Computed values

## Al4 Fe1 Ir3 (I4/mmm)
r2SCAN meta-GGA results
mean imaginary part of the interband dielectric function from 800 to 2500 nm: 8.9